Calculated properties

With RPA+ on r2SCAN's orbitals, we obtain for interstitial silver (Ag$_{i}$) diffusion in HfO$_{2}$ (hafnium oxide) (monoclinic, charge state +2, unpaired electrons: 1) (remark: The program warned of lost_moment; this method missed its lab check) a migration energy within the (1 0 0) plane of 2.97 eV.
Calculations on interstitial manganese (Mn$_{i}$) diffusion in InGaAs$_{2}$ (indium gallium arsenide) (ordered zinc-blende, charge state +2, unpaired electrons: 5) with RPA+ on r2SCAN's orbitals yield a migration energy within the (0 0 1) plane of 0.76 eV.
With r²SCAN, we obtain for interstitial cobalt (Co$_{i}$) diffusion in SiC [P6$_{3}$mc, no. 186] (4H, charge state +1, unpaired electrons: 2) a migration barrier within the (0 0 1) plane of 1.98 eV and an upper limit on E$_{mig}$ for 3D diffusion of 2.52 eV.
With RPA+ on r2SCAN's orbitals, we obtain for N migration by the interstitial mechanism in GaP (zinc-blende, charge 0, unpaired electrons: 1) (remark: r2SCAN's gap at that k-point is only 0.34 eV in one structure, and the RPA is unsure at small gaps; The program warned of lost_moment) a migration energy E$_{m}$ for 3D transport of 1.53 eV.